DFT results

## oxygen vacancy with an added hydrogen atom near the interface of orthorhombic Hf$_{0.5}$Zr$_{0.5}$O$_2$(100) deposited on amorphous SiO$_2$, d = 5.9 Å from interface 1, in the o-Hf$_{0.5}$Zr$_{0.5}$O$_2$ region
TASK results
remark: one site in one model; a metastable level in HSE06; the passivant doesn't stay bonded at the defect; its depth differs with its charge; the same calculation in HSE06 missed its lab check
ε(+2/+1) − E$_{VBM}$ (orthorhombic Hf$_{0.5}$Zr$_{0.5}$O$_2$): 0.42 eV

## Cl_i near the a-HfO$_2$/a-In$_3$GaZn$_2$O$_8$ interface, a-In$_3$GaZn$_2$O$_8$, 0.3 Å from interface 2, bonding 1 O + 1 Zn (charge +1) / 2 Hf + 1 Zn (charge -1)
HSE06 hybrid DFT results
remark: one site in one model; a metastable level; the glass itself may hold the carrier; includes a wider rearrangement of the stack; the defect moves or rebonds away from this site; not converged with the cell's size; this method missed its lab check; includes rebonding
vertical defect level above the valence band edge of amorphous In$_3$GaZn$_2$O$_8$, charge state 0 to -1: 2.98 eV
reorganization energy in the final charge state, q = 0 → -1: 2.14 eV
mass-weighted distortion ΔQ (0/-1): 20.2 amu^½ Å